Simulation summary

Calculations on a beryllium–beryllium defect pair (Be_Ga–Be_i) in α-gallium mononitride (charge +1, atom: Be with 4 N at 1.67 to 1.86 Å, 1 Be at 1.90 Å and 3 Ga at 2.31 to 2.41 Å, part of the defect) with HSE06 ΔSCF on r²SCAN geometries (remark: such values missed their lab check, which had only other elements) yield a Be 1s BE shift referenced to the beryllium-on-gallium defect with charge -1 of 1.87 eV. Calculations on a carbon–carbon defect pair (C_Al–C_O) in α-aluminum(III) oxide in R-3c, rhombohedral (in its lowest form at each charge) with r2SCAN (remark: not checked against measurements) yield a relaxation volume ΔV_rel of the -1 charge state, Fermi energy at the valence band edge of 3.2 Å3, an Ω_rel for q = -1 with E_F at the conduction-band minimum of -4.7 Å3, a dE_f/dε_∥ ((001) biaxial strain, tension positive, charge state -1, E_F = E_VBM) of -44 meV/%, a strain derivative of the defect formation energy for uniaxial stress along [100] (tensile strain positive), charge state -1, E_F at the VBM, minimum over defect orientations of -26 meV/% and a maximum strain derivative of the defect formation energy over orientations, uniaxial tension along [100], charge state -1, Fermi level at the VBM of -10 meV/%. With r²SCAN on PBEsol geometries, we obtain for randomly placed Mg atoms on Al sites in IrAl in Pm-3m, cubic (6.1 per 100 lattice sites, or 12% of the Al sites) a N(E_F) of 0.11 states/(eV atom). With r²SCAN+rVV10, we obtain for a single Ti adatom on Ag(111) under 1.5% of biaxial tension a closest Ag separation at the energetically most favourable adsorption site of 2.73 Å, an adatom z coordinate at its ground-state site, with the clean surface's topmost atom at z = 0 of 2.05 Å, an atoms-in-molecules (AIM) charge at the lowest-energy site of 0.83 e, an adatom spin moment magnitude (Hirshfeld) at the preferred adsorption site of 2.44 Bohr magnetons and a hcp versus fcc hollow energy difference, hcp minus fcc of -0.007 eV. With PBEsol ΔSCF on r²SCAN+rVV10 geometries, we obtain for a C atom (in CO; bonded to O, and to 3 W of the surface) of reacted COS (split into CO (on W) and S (on W)) on pristine W(110) (coverage 0.88 per nm²) (remark: its lab check passed, but had no case like this; other products may be lower) a C 1s core-level binding energy relative to E_F (calibrated against one experimental peak) of 284.84 eV. Calculations on Si3Ge (P-4m2) with a substitutional Al concentration of 1.9×10²⁰/cm³ (0.521% of Si lattice sites) (ordered alloy, periodic array of neutral dopants, site beside 2 Si and 2 Ge, at the undoped r2SCAN lattice, site symmetry mm2) with r2SCAN (remark: not checked against measurements; another form is close in energy, and other methods may prefer it) yield a mean radius R_1 of the first coordination shell of Al of 2.430 Å, a length of the shortest bond to aluminum of 2.423 Å, a largest first-shell Al–neighbor separation of 2.437 Å, an Al off-center displacement of 0.01 Å, an average nearest-neighbor distance of the replaced atom in the undoped crystal of 2.379 Å and a mean lattice strain Δa/a on cell relaxation of 0.031 %. With HISS, we obtain for a gallium–vacancy defect pair (Ga_Si–V_Si) in 4H-carborundum (on the hexagonal site of Si and the hexagonal site of Si, net spin 1 μB at charge 0 and 2 μB at charge -1, in a metastable form at charge -1) (remark: the same atoms are lower as another defect; may be a broken-symmetry spin state; the spin is unsure; the pair isn't bound at some charges; such values missed their lab check) a reorganisation energy λ for q = 0, starting at the q = -1 equilibrium geometry of 0.35 eV, a Huang–Rhys factor for lattice relaxation after the charge-state change -1 → 0, evaluated in charge state 0 of 6.0, an effective phonon energy at charge 0, 0/-1 configuration coordinate of 50 meV, a reorganisation energy λ for q = -1, starting at the q = 0 equilibrium geometry of 0.40 eV, a Huang–Rhys factor for lattice relaxation after the charge-state change 0 → -1, evaluated in charge state -1 of 6.8 and an effective phonon energy at charge -1, 0/-1 configuration coordinate of 52 meV. Calculations on Ni migration by the vacancy mechanism in ZrC in Fm-3m (on Zr's site, paired with a vacancy of Zr, rich limits set by the pure elements or spontaneous vacancies, ignoring other compounds) with optB86b-vdW on r²SCAN geometries (remark: the same calculation in r2SCAN missed its lab check; a lower path may be missing; diffusion in real samples may be far faster) yield an activation energy of diffusion with equilibrium vacancies, Zr-rich of 9.52 eV and an activation energy of diffusion with equilibrium vacancies, C-rich of 8.34 eV. With r2SCAN, we obtain for sulfur interstitial migration in tungsten mononitride in Pm-3m, cubic (at rest S takes a site of N and pushes that atom out) (remark: not checked against measurements; the lowest interstitial has a host atom off its site, which may take a high barrier to reach; in the undisturbed crystal it would dissolve less, bind to vacancies more strongly and perhaps move faster; a lower path may have been missed) a classical energy barrier to three-dimensional migration (no ZPE) of 4.83 eV and a migration energy for three-dimensional diffusion including zero-point energy of 4.81 eV. With harmonic transition-state theory on r²SCAN+rVV10//rev-vdW-DF2, we obtain for the reaction HfCp2* → Hf(cyclo[CCHCHCHCH])(Cp)* + H* on Si-terminated HfSi(210) (axes b < c < a) (remark: the same calculation in rev-vdW-DF2 missed its lab check on barriers) a decadic logarithm of the forward rate coefficient in s⁻¹ at 200 °C of 9.4, a decadic logarithm of the forward rate coefficient in s⁻¹ at 300 °C of 10.0, a decadic logarithm of the forward rate coefficient in s⁻¹ at 400 °C of 10.4 and a log10 of the reverse rate constant in s⁻¹ at 300 °C, per site at unit coverages of 3.9. Calculations on H interstitial defect in the vicinity of the orthorhombic HfO2(100)/a-SiO2 interface (0.7 Å into the amorphous SiO2 from interface 1, bonded to 1 O at charge +1, bonded to 1 Si at charge -1) with HSE06 (remark: one site in one model; shallow levels aren't counted) yield a stable charge state with the Fermi level at the VBM of orthorhombic HfO2 of 1 e and a lowest-formation-energy charge state at the CBM of orthorhombic HfO2 of -1 e. With PBE0-D3(BJ)/SMD//B3LYP-D4, we obtain for the aqueous cleavage of the Si-O bond of SiF3-OHf(OH)3 (a cluster model of a silicate of Hf) by HF (3 further explicit waters, etchant at 1 mol/L, associative path) (remark: this method missed its lab check; in ωB97M-V/SMD it lies below a neighboring minimum, so is no barrier from that side; includes the metal's uptake of water; the metal may hold too few waters; forms with a further bridge, which can be much lower, were left out) a relative Gibbs energy of TS4 (hydrogen transfer, 25 °C, separated reactants taken as zero) of -39.8 kJ mol⁻¹.